Simulation summary

Pt3AgSi6 (R-3m) | PBEsol | energy of formation: -0.42 eV/atom
Cr3Si-type Mo3Al, biaxially strained by +0.75% in the (111) plane | PBEsol | energy relative to the unstrained cell: 1.980 meV/atom | mean in-plane stress, positive in tension: 3.001 GPa
V8O15 (P-1), +2.25% uniaxial deformation along [010] | r2SCAN | density of states within about 0.4 eV of the Fermi level: 0.400 states/eV per atom | spin polarisation near the Fermi level: 99.81 % | largest spin moment on one atom: 1.222 μB | energy relative to the unstrained cell: 4.530 meV/atom | uniaxial stress, positive in tension: 6.627 GPa
XeBr4 (I4/m), at 4 GPa | rVV10 | bulk modulus: 37 GPa